| compound | space group | method | result |
|---|---|---|---|
| Ba3S4Br2 | #15 | r2SCAN+rVV10 | mean Bader effective charge Q_B of Ba 1.51 e; mean Bader effective charge Q_B of S -0.74 e; mean Bader effective charge Q_B of Br -0.79 e |
| KPaBr5 | C2/c | r2SCAN+rVV10 | mean Bader effective charge Q_B of K 0.88 e; mean Bader effective charge Q_B of Pa 2.31 e; mean Bader effective charge Q_B of Br -0.64 e |
| Ta6Sr3Si4O26 | #189 | r2SCAN | mean Bader effective charge Q_B of Sr 1.71 e; mean Bader effective charge Q_B of Ta 3.10 e; mean Bader effective charge Q_B of Si 3.34 e; mean Bader effective charge Q_B of O -1.43 e |
| Ag5Cu | #123 | r2SCAN | mean Bader effective charge Q_B of Cu 0.12 e; mean Bader effective charge Q_B of Ag -0.02 e |
| NiNbSe3 | #11 | r2SCAN+rVV10 | mean Bader effective charge Q_B of Ni 0.26 e; mean Bader effective charge Q_B of Nb 1.62 e; mean Bader effective charge Q_B of Se -0.63 e |
| LaAcAs2O8 | #119 | r2SCAN | mean Bader effective charge Q_B of La 2.30 e; mean Bader effective charge Q_B of Ac 2.40 e; mean Bader effective charge Q_B of As 2.83 e; mean Bader effective charge Q_B of O -1.30 e |
| Y2Rh4ZnGa3 | P-4m2 | r2SCAN | mean Bader effective charge Q_B of Y 1.83 e; mean Bader effective charge Q_B of Rh -1.09 e; mean Bader effective charge Q_B of Zn 0.16 e; mean Bader effective charge Q_B of Ga 0.18 e |
| Ga2CoBr6Cl2 | #12 | r2SCAN+U+rVV10 | mean Bader effective charge Q_B of Co 1.19 e; mean Bader effective charge Q_B of Ga 1.46 e; mean Bader effective charge Q_B of Br -0.48 e; mean Bader effective charge Q_B of Cl -0.61 e |
| Ag3Pd12Mg | #123 | r2SCAN | mean Bader effective charge Q_B of Mg 1.62 e; mean Bader effective charge Q_B of Pd -0.18 e; mean Bader effective charge Q_B of Ag 0.16 e |
| Co11Gd3B4 | #191 | r2SCAN | mean Bader effective charge Q_B of Gd 1.46 e; mean Bader effective charge Q_B of Co -0.21 e; mean Bader effective charge Q_B of B -0.51 e |
| RhCoP | #129 | r2SCAN | mean Bader effective charge Q_B of Co 0.19 e; mean Bader effective charge Q_B of Rh 0.02 e; mean Bader effective charge Q_B of P -0.21 e |
| AlBa | #166 | r2SCAN+rVV10 | mean Bader effective charge Q_B of Ba 0.77 e; mean Bader effective charge Q_B of Al -0.77 e |
| CdNaPO4 | #62 | r2SCAN | mean Bader effective charge Q_B of Na 0.89 e; mean Bader effective charge Q_B of Cd 1.43 e; mean Bader effective charge Q_B of P 3.85 e; mean Bader effective charge Q_B of O -1.54 e |
| C34H32N4O8Zn2 | #2 | r2SCAN+rVV10 | mean Bader effective charge Q_B of N -1.22 e; mean Bader effective charge Q_B of H 0.05 e; mean Bader effective charge Q_B of Zn 1.35 e; mean Bader effective charge Q_B of C 0.31 e; mean Bader effective charge Q_B of O -1.26 e |
| Rh2CaSrN2 | #115 | r2SCAN | mean Bader effective charge Q_B of Sr 1.44 e; mean Bader effective charge Q_B of Ca 1.46 e; mean Bader effective charge Q_B of Rh -0.13 e; mean Bader effective charge Q_B of N -1.32 e |
| MnCs3H5 | #140 | r2SCAN | mean Bader effective charge Q_B of Cs 0.78 e; mean Bader effective charge Q_B of Mn 0.99 e; mean Bader effective charge Q_B of H -0.67 e |
| PdSr2Na3O6 | #12 | r2SCAN | mean Bader effective charge Q_B of Na 0.86 e; mean Bader effective charge Q_B of Sr 1.56 e; mean Bader effective charge Q_B of Pd 1.51 e; mean Bader effective charge Q_B of O -1.20 e |
| Pt2BrCl | #160 | r2SCAN+rVV10 | mean Bader effective charge Q_B of Pt 0.29 e; mean Bader effective charge Q_B of Br -0.20 e; mean Bader effective charge Q_B of Cl -0.39 e |
| La2Mg6Sn3 | P-62m | r2SCAN | mean Bader effective charge Q_B of La 1.41 e; mean Bader effective charge Q_B of Mg 1.23 e; mean Bader effective charge Q_B of Sn -2.80 e |
| SrNiRuGa2 | I-4m2 | r2SCAN | mean Bader effective charge Q_B of Sr 1.40 e; mean Bader effective charge Q_B of Ni -0.38 e; mean Bader effective charge Q_B of Ru -0.74 e; mean Bader effective charge Q_B of Ga -0.14 e |
| K2PbSnS4 | Pmn21 | r2SCAN+rVV10 | mean Bader effective charge Q_B of K 0.82 e; mean Bader effective charge Q_B of Pb 0.99 e; mean Bader effective charge Q_B of Sn 1.61 e; mean Bader effective charge Q_B of S -1.06 e |
| In2LiNaTe4 | #82 | r2SCAN+rVV10 | mean Bader effective charge Q_B of Na 0.83 e; mean Bader effective charge Q_B of Li 0.88 e; mean Bader effective charge Q_B of In 0.86 e; mean Bader effective charge Q_B of Te -0.86 e |
| Rh3Ba8Se | #166 | r2SCAN+rVV10 | mean Bader effective charge Q_B of Ba 0.88 e; mean Bader effective charge Q_B of Rh -1.76 e; mean Bader effective charge Q_B of Se -1.45 e |
| MoCr | Imma | r2SCAN | mean Bader effective charge Q_B of Mo -0.24 e; mean Bader effective charge Q_B of Cr 0.24 e |